Computed values

| Crystal | Symmetry | System | Method | Frequency below which phonons contribute 50% of κL [cm^-1] | Frequency below which phonons contribute 90% of κL [cm^-1] |
|---|---|---|---|---|---|
| perovskite TmCrO₃ | - | at 300 kelvin | r²SCAN+U | 63 | 255 |
| Bi2Ti4O11 | C2/c | at 300 K | DFT-r2SCAN | 63 | 321 |
| CuInSnSe₄ | I-4, tetragonal | at 600 kelvin | r²SCAN+rVV10 | 31 | 55 |
| Sr₂TbCu₂GaO₇ | Ima2, orthorhombic | at 300 kelvin | DFT-r2SCAN | 63 | 312 |
| pyrite-type MgTe₂ | - | at 300 kelvin | r²SCAN+rVV10 | 55 | 84 |
| RbTlO₂ | R-3m, rhombohedral | at 300 kelvin | DFT-r2SCAN | 67 | 134 |
| ilmenite NiTiO₃ | - | at 600 kelvin | r²SCAN+U | 82 | 232 |
| ZnSe | R3m, rhombohedral | at 300 kelvin | DFT-r2SCAN | 45 | 101 |
| ZnSi64 | P-43m | at 300 K | DFT-r2SCAN | 65 | 200 |
| ScInO3 | P63/mmc | at 600 K | DFT-r2SCAN | 102 | 311 |
| SbSiTe₃ | R-3, rhombohedral | at 300 kelvin | r²SCAN+rVV10 | 28 | 76 |
| Y₃AgO₆ | P-1, triclinic | at 300 kelvin | DFT-r2SCAN | 59 | 184 |